| crystal | system | functional | remark | effective number of nearest neighbors around Zn | greatest distance of any Zn atom from its ideal site [angstrom] | ⟨Nb–X⟩ bond length [angstrom] | shortest Nb–ligand distance [angstrom] | effective number of nearest neighbors around Nb | greatest distance of any Nb atom from its ideal site [angstrom] |
|---|---|---|---|---|---|---|---|---|---|
| perovskite-type BaTiO3 co-doped on the Ti sublattice with 1 Zn and 2 Nb per 8 formula units | lowest arrangement found, stress-free, space group Cm | r²SCAN+rVV10 | not checked against measurements | 6 | 0.04 | 1.985 | 1.926 | 5.7 | 0.10 |